- monoclinic La₄VP₂Se (No. 10): PBEsol (remark: not the ground state; without LO-TO splitting) top optical phonon 256 cm⁻¹
- triclinic C₂₄H₁₈N₆ (No. 2), at a pressure of 1.5 GPa: vdW-DF3-opt1 (remark: without LO-TO splitting) top optical phonon 3133 cm⁻¹
- rhombohedral Ga₃AlNSb₃ (No. 160): SevenNet-l3i5 (machine-learned potential) (remark: without LO-TO splitting) top optical phonon 649 cm⁻¹
- tetragonal Cs₂GeI₄ (No. 139): PBEsol (remark: without LO-TO splitting) top optical phonon 91 cm⁻¹
- tetragonal ordered NbW₀.₂Mo₀.₈ (No. 123): PET-OMat-S (machine-learned potential) (remark: without LO-TO splitting) top optical phonon 247 cm⁻¹
- Sc2CuIn3 (P3m1): PBEsol (remark: without LO-TO splitting) top optical phonon 223 cm⁻¹
- Ta7Ir (Pm-3): PBEsol (remark: without LO-TO splitting) top optical phonon 243 cm⁻¹
- trigonal Ca₃HfRh₈ (No. 156): MACE-MPA-0 (machine-learned potential) (remark: without LO-TO splitting) top optical phonon 247 cm⁻¹
- orthorhombic RuPd₃Pt₂Si₃ (No. 38): HSE06 (remark: without LO-TO splitting) top optical phonon 392 cm⁻¹
- Na3LuCl6 (R-3): PBEsol (remark: without LO-TO splitting) top optical phonon 275 cm⁻¹
- Bi4Te3S3 (Cm): PET-OMAD-S+D3(BJ) (machine-learned potential) (remark: without LO-TO splitting) top optical phonon 245 cm⁻¹
- monoclinic Ag₄CaBi₂ (No. 12): PET-MAD-S 1.6 (machine-learned potential) (remark: without LO-TO splitting) top optical phonon 151 cm⁻¹
- trigonal Tl₂CrF₆ (No. 164): CHGNet 0.3.0 (machine-learned potential) (remark: without LO-TO splitting) top optical phonon 470 cm⁻¹
- rhombohedral Ni₂MnTaO₆ (No. 146): SevenNet-l3i5 (machine-learned potential) (remark: without LO-TO splitting) top optical phonon 734 cm⁻¹
- triclinic C₁₀H₂₄Cu₂N₄O₈ (No. 2): r2SCAN+D3(BJ) (remark: not the ground state; without LO-TO splitting) top optical phonon 3177 cm⁻¹
- tetragonal Fe₆Co₂PdNi (No. 99): MACE-MPA-0 (machine-learned potential) (remark: without LO-TO splitting) top optical phonon 255 cm⁻¹
- tetragonal Sc₂TeN (No. 123): PBEsol (remark: without LO-TO splitting) top optical phonon 398 cm⁻¹
- tetragonal Hg₇Cu (No. 139): r2SCAN (remark: doubtful: it relaxed to a cell whose proportions differ from the given one's by over 8%; without LO-TO splitting) top optical phonon 88 cm⁻¹
- monoclinic Co₂TaN₃ (No. 12): PBEsol (remark: without LO-TO splitting) top optical phonon 626 cm⁻¹
- tetragonal LaAu₂ZnSb (No. 129): MACE-MPA-0 (machine-learned potential) (remark: without LO-TO splitting) top optical phonon 188 cm⁻¹
- tetragonal Cs₂BaF₄ (No. 139): PBEsol (remark: without LO-TO splitting) top optical phonon 322 cm⁻¹
- tetragonal V₂PdNi₃ (No. 123): PET-OMat-S (machine-learned potential) (remark: without LO-TO splitting) top optical phonon 280 cm⁻¹
- orthorhombic Zr₃Pt (No. 63): HSE06 (remark: without LO-TO splitting) top optical phonon 214 cm⁻¹
- tetragonal Co₂NiAl (No. 123): HSE06 (remark: without LO-TO splitting) top optical phonon 336 cm⁻¹
- tetragonal Cs₂SnF₄I₂ (No. 139): PBEsol (remark: without LO-TO splitting) top optical phonon 497 cm⁻¹
- cubic BaSrAgBi (No. 216): AM05 (remark: without LO-TO splitting) top optical phonon 103 cm⁻¹
- Hf2SiGeO8 (Cmmm): PBEsol (remark: without LO-TO splitting) top optical phonon 827 cm⁻¹
- tetragonal NbZn₂Tl (No. 123): PBEsol (remark: without LO-TO splitting) top optical phonon 209 cm⁻¹
- Ag4Cd2SiGeSe4Te4 (C2): MACE-MPA-0 (machine-learned potential) (remark: without LO-TO splitting) top optical phonon 335 cm⁻¹
- rhombohedral WSi₃C₄ (No. 160): SevenNet-l3i5 (machine-learned potential) (remark: without LO-TO splitting) top optical phonon 832 cm⁻¹
- monoclinic Zr₂Au₄Zn₃ (No. 12): PET-MAD-S 1.6 (machine-learned potential) (remark: without LO-TO splitting) top optical phonon 244 cm⁻¹
- trigonal PoBiBr (No. 156): PET-MAD-S 1.6+D3(BJ) (machine-learned potential) (remark: without LO-TO splitting) top optical phonon 142 cm⁻¹